Computed values

## bare Rh(111) surface relative to amorphous SiO$_{2}$ with 4.1 OH nm⁻², initial uptake of HfCl4 with no inhibitor, precursor gas at 10 Pa
transition-state theory on r2SCAN+rVV10 (no better than guessing on published processes) results
remark: this method missed its lab check on sticking probabilities; first steps on ideal surfaces, not a film's selectivity; one patch of a glass that a learned potential made; the slab has a lower form; this approach missed its lab check on selectivity; uptake on Rh(111) may be too high
log10 of the uptake selectivity for Rh(111) over SiO$_{2}$ (ratio of rates) at 150 °C: 0.0
log10 of the uptake selectivity for Rh(111) over SiO$_{2}$ (ratio of rates) at 250 °C: 0.0
log10 of the uptake selectivity for Rh(111) over SiO$_{2}$ (ratio of rates) at 350 °C: 0.0